Computed values

Formula & Space group & System & Method & Remark & Result & experiment \\
\hline
ordered MoVS$_{2.5}$Te$_{1.5}$ & Cm & substitutional Sb on the Te site (site 3 of 3), 1 out of 6 & r2SCAN+D3(BJ)-ATM & - & substitution energy 0.6 eV & - \\
Cu2 Ni1 Pt1 Sc2 Sn2 & P-4m2 & - & DFT (PBEsol) & doubtful: two programs disagree under PBEsol & extinction coefficient at 589 nm 3.140 & - \\
O8 Sc1 Ta2 Y1 & P2 & neutral Ta-site vacancy (site 1 of 2), 24-atom host supercell, chemical potentials taken from the elemental phases & DFT (PBEsol) & - & formation energy 17.7 eV & - \\
Li4SSe & P4/mmm & neutral S vacancy, 48-atom cell, from the pure elements & N12 & - & formation energy 4.4 eV & - \\
(10-10)-oriented Ag2 Pt3 surface & P-3m1 & 9.5-Å-thick slab & DFT (r2SCAN) & - & computed band gap 0.0 eV & - \\
Sn3 Ti5 & P6$_{3}$/mcm & substitutional Pb on the Ti site (8-fold site), 1 out of 20 & hybrid DFT (HSE06) & - & density of states within about 0.4 eV of the Fermi level 0.546 states/eV per atom & - \\
Br3 Rb1 V1 & - & (10-10)-oriented film, with a thickness of about 13 Å & DFT (PBEsol) & - & lattice constant a 6.369 Å; lattice constant b 7.302 Å; mean distance to the nearest neighbour 2.779 Å; height between the outermost atoms 10.47 Å & - \\
Cs2 Cu3 F12 Hf1 & R-3m & neutral native F interstitial, 36-atom host supercell, chemical potentials taken from the elemental phases & SevenNet-l3i5 (machine-learned potential) & not the ground state & formation energy -1.1 eV & - \\
MgSbSe2I & C2/m & (010) surface, 8.1 Å film & DFT (PBEsol) & - & electron affinity 4.1 eV & - \\
(110)-oriented Mn4 Nb5 W1 surface & P4/mmm & 4.3-Å-thick slab & DFT (PBEsol) & - & density of states within about 0.2 eV of the Fermi level 1.283 states/eV per atom & - \\
In2Ga2S3Te & P3m1 & - & r2SCAN+D3(BJ) & - & lattice constant a 3.855 Å; lattice constant c 16.36 Å & - \\
ordered W$_{0.5}$Mo$_{0.5}$S$_{2}$ & Cmm2 & nanosheet, 2-layer slab & r2SCAN+D3(BJ) & - & cleavage energy 0.4 J/m² & - \\
(100)-oriented Ge1 Ni3 Rh4 surface & I4/mmm & 5.7-Å-thick slab & hybrid DFT (HSE06) & - & computed band gap 0.0 eV & - \\
Ca5ZnO6 & C2/m & - & DFT (r2SCAN) & - & computed smallest direct gap 4.182 eV & - \\
(110)-oriented Al1 Fe1 O4 surface & I4$_{1}$md & 8.7-Å-thick slab & HSEsol & not the ground state & magnetic moment 0.5 μB per atom & - \\
γ′-GaSe & R-3m & nanosheet, 2-layer slab & HSE12s & - & computed smallest direct gap 2.420 eV & bulk GaSe (ε, P-6m2): smallest direct gap = 2.03 eV (single crystal, optical absorption) \\